| formula | symmetry | case | method | remark | result |
|---|---|---|---|---|---|
| 4H-SiC | P63mc | Ti_i defect, total spin moment of 0 μB in the +4 charge state and 1 μB in the +3 charge state | DD-r²SCAN + one-dimensional multiphonon theory with HSE06 coupling | an unsure charge correction; the repulsion is overstated; depends on where the coupling is taken; such values missed their lab check badly, and real capture can be far faster | direct multiphonon capture cross-section at 300 K (hole capture at charge +3) 3.2e-22 cm² |
| biaxially strained (−3.0%) clean Ge(001)-(2×1) | - | neutral C atom on Ge's site, surface supercell of 1.20 nm² | r²SCAN+rVV10 | this method missed its lab check | segregation energy from the ninth atomic layer to the top atomic layer (negative if favourable) -0.22 eV; segregation energy from the ninth atomic layer to the third atomic layer (between the dimer rows) (negative if favourable) 0.23 eV; segregation energy from the ninth atomic layer to the third atomic layer (under a dimer row) (negative if favourable) -0.63 eV; segregation energy from the ninth atomic layer to the fourth atomic layer (between the dimer rows) (negative if favourable) 0.23 eV; segregation energy from the ninth atomic layer to the fourth atomic layer (under a dimer row) (negative if favourable) -0.50 eV; segregation energy from the ninth atomic layer to the sixth atomic layer (negative if favourable) -0.08 eV |
| amorphous SiO2 with 4.1 OH per 100 Å² of surface | - | tetraisopropoxohafnium adsorbed on a full inhibitor layer of acetic acid (bound by AcOH + OH* → C2H3O2* + H2O; 3.4 per nm²), less one molecule per cell,, supercell area of 1.45 nm² | transition-state theory on rev-vdW-DF2//r²SCAN+rVV10 | not checked against measurements; one patch of a glass that a learned potential made; the slab has a lower form; with estimated vibrations | Arrhenius activation energy of molecular desorption (250 °C) 1.42 eV; log10 of the rate constant of molecular desorption in s⁻¹ (150 °C) 4.8; log10 of the rate constant of molecular desorption in s⁻¹ (250 °C) 8.0; log10 of the rate constant of molecular desorption in s⁻¹ (350 °C) 10.2 |
| clean Ru(0001) | - | reaction Ru(tmm)(CO)3 → Ru(tmm)(CO)2* + CO* (Ru(tmm)(CO)3 = tricarbonyl(trimethylenemethane)ruthenium) at a full inhibitor layer of pentanenitrile (bound by BuCN → C5H8N* + ½ H2; 2.5 per nm²), less one molecule per cell,, 1.57 nm² supercell, gas pressure 10 Pa | transition-state theory on r²SCAN+rVV10 | not checked against measurements; a higher saddle may lie on the way; an unconfirmed saddle; the inhibitors move aside, over an unknown barrier; with estimated vibrations | log10 of the prefactor of the reaction from the adsorbed state in s⁻¹ (250 °C) 13.1; log10 of the rate constant of the reaction from the adsorbed state in s⁻¹ (250 °C) 10.8 |
| low-density amorphous InGaZnO4 (4.75 g/cm³) | - | Ga atom (bonded to 4 O; 3.56 Å from the defect) at interstitial H (charge +1; as a hydroxyl; nearest metals In at 2.6 Å, In at 2.6 Å, In at 3.0 Å, Ga at 3.0 Å and Zn at 3.3 Å) | r²SCAN | not checked against measurements; a learned potential made the glass; without the cell's charged background, about 0.2 eV higher per unit of positive charge; with the core hole its sign may differ | initial-state Ga 1s binding-energy shift (relative to its element's mean in the defect-free film) -0.10 eV; initial-state Ga 1s binding-energy shift (relative to the same atom without the defect) 0.18 eV |
| reaction N2* → 2 N* on N-terminated ε-TaN(10-11) | - | - | rev-vdW-DF2 | this method missed its lab check | activation barrier from the adsorbed reactant 1.01 eV; energy of the transition state relative to the gas-phase reactant -0.79 eV |
| amorphous In-Ga-Zn oxide (In:Ga:Zn = 2:2:1) | - | O atom (bonded to 1 In, 1 Ga and 1 Zn at 1.82 to 2.13 Å), defect-free, quenched sample 2 | LAK on r²SCAN geometries | such values missed their lab check; a learned potential made the glass | quadrupole coupling C_Q of ¹⁷O 5.01 MHz |
| Y-doped polar orthorhombic HfO2 (Pca2₁) with Y on 6.25% of cation sites and charge-compensating vacancies on 1.56% of O sites | - | (111) thin film under +1% biaxial strain, one quasirandom Hf30Y2O63 supercell | r²SCAN | not checked against measurements | mean static permittivity (at fixed strain) 23.0; static permittivity normal to the film (at fixed strain) 21.8; mean optical permittivity 4.63; static permittivity along the long axis a (at fixed strain) 19.8; static permittivity along b (at fixed strain) 24.6; static permittivity along the polar axis c (at fixed strain) 24.6 |
| *SiBrI2 → *SiBrI + *I on t-WSi2(112) (tetragonal phase, Si-terminated) | - | - | harmonic transition-state theory on r²SCAN+rVV10//rev-vdW-DF2 | the same calculation in rev-vdW-DF2 missed its lab check on barriers | log10 of the forward rate constant in s⁻¹ (200 °C) 11.9; log10 of the forward rate constant in s⁻¹ (300 °C) 11.9; log10 of the forward rate constant in s⁻¹ (400 °C) 12.0; log10 of the backward rate constant in s⁻¹ (300 °C, per site at unit coverages) 6.6 |
| exchange reaction Si(OCH3)4(g) + Si2H6(g) → SiH(OCH3)3(g) + CH3OSiH2SiH3(g) | - | - | PW6B95-D3(BJ)//ωB97X-D3(BJ) | not checked against measurements | reaction enthalpy at 298 K 41.4 kJ/mol |
| Cl⁻ formation from gaseous SiCl2I2 by electron-induced ion-pair dissociation, leaving SiClI2⁺ | - | - | r²SCAN-D4//ωB97X-D3(BJ) | not checked against measurements | thermochemical threshold energy at 0 K 8.19 eV |
| the reaction CH2C(C)CH2* → CH2C(C)CH* + H* on Mo(111) | - | - | harmonic transition-state theory on optB88-vdW//rev-vdW-DF2 | the same calculation in rev-vdW-DF2 missed its lab check on barriers | log10 of the forward rate constant in s⁻¹ (200 °C) 8.6; log10 of the forward rate constant in s⁻¹ (300 °C) 9.4; log10 of the forward rate constant in s⁻¹ (400 °C) 10.0; log10 of the backward rate constant in s⁻¹ (300 °C, per site at unit coverages) 5.0 |